First-principles data

rSCAN predicts that neutral Te on the Sb site (TeSb) (site 2 of 4) in triclinic Sb4Se3Te3 (space group P1) (relative to the pure elements, supercell of 30 atoms) (remark: doubtful: it includes the strain energy of another functional's geometry) has a formation enthalpy of 1.17 eV.